GGA-PBE run on monoclinic SnCSi2O8 in No. 5, at 6 GPa finished: lattice constant a = 6.186 Å, lattice constant b = 6.233 Å, lattice constant c = 6.989 Å, density = 3.881 g/cm³, mean distance to the nearest neighbour = 1.561 Å, shortest distance from Si to its first shell of neighbours = 1.629 Å
LDA run on monoclinic V2TaNbO8 in No. 12, (100) plane strained biaxially by +3% finished: lattice constant a = 8.907 Å, lattice constant b = 6.052 Å, lattice constant c = 4.782 Å, density = 6.490 g/cm³, mean distance to the nearest neighbour = 1.975 Å, shortest distance from O to its first shell of neighbours = 1.971 Å